With GGA-PBE, we obtain for a (112̄0)-oriented surface of NaCsCl₂ [No. 166] (8.9 Å film) a mean distance to the nearest neighbour of 2.882 Å, a distance between the film's outermost nuclei of 8.184 Å and a shortest distance between two atoms of 2.694 Å.
Calculations on a (100)-oriented surface of TiZrO₄ [No. 12] (10.3 Å film) with GGA-PBE yield a mean distance to the nearest neighbour of 1.979 Å, a distance between the film's outermost nuclei of 9.090 Å and a shortest distance between two atoms of 1.915 Å.
Calculations on a (010)-oriented surface of In₃PAsSb [No. 44] (4.4 Å film) with GGA-PBEsol yield a mean distance to the nearest neighbour of 2.579 Å, a distance between the film's outermost nuclei of 4.165 Å and a shortest distance between two atoms of 2.474 Å.
With GGA-PBE, we obtain for a (010)-oriented surface of Cu₂Ni [No. 71] (9.0 Å film) a mean distance to the nearest neighbour of 2.498 Å, a distance between the film's outermost nuclei of 7.134 Å and a shortest distance between two atoms of 2.492 Å.
With PBE+D3(BJ), we obtain for a sheet of tolbachite (CuCl₂) (3 layers) a mean distance to the nearest neighbour of 2.284 Å, a height between the outermost atoms of 14.22 Å and a mean spacing of the layers of 5.731 Å.
Calculations on a (001)-oriented surface of HfP [No. 225] (10.5 Å film) with GGA-PBE yield a mean distance to the nearest neighbour of 2.522 Å, a distance between the film's outermost nuclei of 8.156 Å and a shortest distance between two atoms of 2.443 Å.
Calculations on a sheet of α-SnO [No. 129] (3 layers) with r2SCAN+D3(BJ) yield a mean distance to the nearest neighbour of 2.222 Å, a height between the outermost atoms of 11.99 Å and a mean spacing of the layers of 4.830 Å.
Calculations on a (010)-oriented surface of Co₂FeMn [No. 44] (8.0 Å film) with GGA-PBEsol yield a mean distance to the nearest neighbour of 2.381 Å, a distance between the film's outermost nuclei of 6.159 Å and a shortest distance between two atoms of 2.336 Å.
Calculations on a (010)-oriented surface of BiAgO₂ [No. 12] (8.8 Å film) with GGA-PBEsol yield a mean distance to the nearest neighbour of 2.063 Å, a distance between the film's outermost nuclei of 7.049 Å and a shortest distance between two atoms of 1.998 Å.
Calculations on a (112̄0)-oriented surface of FeNi [No. 187] (3.7 Å film) with GGA-PBEsol yield a mean distance to the nearest neighbour of 2.381 Å, a distance between the film's outermost nuclei of 2.392 Å and a shortest distance between two atoms of 2.340 Å.
With GGA-PBE, we obtain for a (110)-oriented surface of Mg₂CaLi [No. 123] (5.1 Å film) a mean distance to the nearest neighbour of 3.139 Å, a distance between the film's outermost nuclei of 3.498 Å and a shortest distance between two atoms of 3.068 Å.
With GGA-PBEsol, we obtain for the (11-20) surface of NaCrSe2 [R-3m] (7.4 Å film) a mean distance to the nearest neighbour of 2.547 Å, a distance between the film's outermost nuclei of 5.790 Å and a shortest distance between two atoms of 2.393 Å.
With GGA-PBEsol, we obtain for a (010)-oriented surface of SnCaSr [No. 62] (10.3 Å film) a mean distance to the nearest neighbour of 3.174 Å, a distance between the film's outermost nuclei of 8.181 Å and a shortest distance between two atoms of 3.049 Å.
Calculations on a (101̄0)-oriented surface of SnMg₂S₃ [No. 164] (16.4 Å film) with r²SCAN yield a mean distance to the nearest neighbour of 2.531 Å, a distance between the film's outermost nuclei of 15.70 Å and a shortest distance between two atoms of 2.310 Å.
With r²SCAN, we obtain for a (110)-oriented surface of zinc-blende AlAs [No. 216] (8.0 Å film) a mean distance to the nearest neighbour of 2.429 Å, a distance between the film's outermost nuclei of 6.476 Å and a shortest distance between two atoms of 2.419 Å.
Calculations on a (112̄0)-oriented surface of GaScN₂ [No. 156] (6.8 Å film) with GGA-PBE yield a mean distance to the nearest neighbour of 1.945 Å, a distance between the film's outermost nuclei of 5.265 Å and a shortest distance between two atoms of 1.874 Å.
With r²SCAN, we obtain for a (101̄0)-oriented surface of hexagonal Laves phase Cr₂Hf (13.0 Å film) a mean distance to the nearest neighbour of 2.533 Å, a distance between the film's outermost nuclei of 11.56 Å and a shortest distance between two atoms of 2.221 Å.
Calculations on a (112̄0)-oriented surface of NbTaC [No. 156] (7.8 Å film) with GGA-PBEsol yield a mean distance to the nearest neighbour of 2.112 Å, a distance between the film's outermost nuclei of 6.067 Å and a shortest distance between two atoms of 2.082 Å.
With GGA-PBEsol, we obtain for the (10-10) surface of AuCuSn2 [P-3m1] (7.3 Å film) a mean distance to the nearest neighbour of 2.628 Å, a distance between the film's outermost nuclei of 5.613 Å and a shortest distance between two atoms of 2.611 Å.
With GGA-PBEsol, we obtain for a (112̄0)-oriented surface of ZrHfSe₄ [No. 166] (9.9 Å film) a mean distance to the nearest neighbour of 2.615 Å, a distance between the film's outermost nuclei of 9.129 Å and a shortest distance between two atoms of 2.600 Å.
With GGA-PBE, we obtain for a (010)-oriented surface of Al₄As₃F₃ [No. 8] (7.9 Å film) a mean distance to the nearest neighbour of 2.058 Å, a distance between the film's outermost nuclei of 7.006 Å and a shortest distance between two atoms of 1.717 Å.
Calculations on the (100) surface of VWN2 [Imm2] (5.7 Å film) with GGA-PBE yield a mean distance to the nearest neighbour of 2.025 Å, a distance between the film's outermost nuclei of 4.047 Å and a shortest distance between two atoms of 1.973 Å.
Calculations on the (010) surface of HfZrO4 [Pc] (10.6 Å film) with GGA-PBE yield a mean distance to the nearest neighbour of 2.021 Å, a distance between the film's outermost nuclei of 10.26 Å and a shortest distance between two atoms of 1.988 Å.
Calculations on a (112̄0)-oriented surface of GaBP₂ [No. 160] (5.3 Å film) with r²SCAN yield a mean distance to the nearest neighbour of 2.034 Å, a distance between the film's outermost nuclei of 4.227 Å and a shortest distance between two atoms of 1.927 Å.
Calculations on a (11-20) film of TiO (about 8 Å thick, with Sn for the outermost Ti) with GGA-PBEsol yield a mean distance to the nearest neighbour of 2.097 Å, a height between the outermost atoms of 10.02 Å and a distance from a replaced site to the nearest atom of the rest of the film of 2.414 Å.
Calculations on a (112̄0)-oriented surface of InCuSSe [No. 160] (4.0 Å film) with GGA-PBE yield a mean distance to the nearest neighbour of 2.360 Å, a distance between the film's outermost nuclei of 2.469 Å and a shortest distance between two atoms of 2.208 Å.
Calculations on a (110)-oriented surface of W₃NbTa [No. 107] (9.1 Å film) with GGA-PBE yield a mean distance to the nearest neighbour of 2.711 Å, a distance between the film's outermost nuclei of 6.845 Å and a shortest distance between two atoms of 2.649 Å.
With GGA-PBEsol, we obtain for the (11-20) surface of CaPbTe2 [R-3m] (4.5 Å film) a mean distance to the nearest neighbour of 2.994 Å, a distance between the film's outermost nuclei of 2.451 Å and a shortest distance between two atoms of 2.983 Å.
With GGA-PBE, we obtain for a (100)-oriented surface of Au₅Pt [No. 12] (7.1 Å film) a mean distance to the nearest neighbour of 2.889 Å, a distance between the film's outermost nuclei of 4.790 Å and a shortest distance between two atoms of 2.881 Å.
Calculations on a (010)-oriented surface of Zn₂MgS₃ [No. 9] (5.7 Å film) with LDA yield a mean distance to the nearest neighbour of 2.265 Å, a distance between the film's outermost nuclei of 4.011 Å and a shortest distance between two atoms of 2.218 Å.
Calculations on a sheet of YCl₃ [No. 12] (2 layers) with r2SCAN+D3(BJ) yield a mean distance to the nearest neighbour of 2.641 Å, a height between the outermost atoms of 8.963 Å and a mean spacing of the layers of 5.987 Å.
With GGA-PBEsol, we obtain for the (11-20) surface of AuAg [R-3m] (7.2 Å film) a mean distance to the nearest neighbour of 2.801 Å, a distance between the film's outermost nuclei of 5.693 Å and a shortest distance between two atoms of 2.778 Å.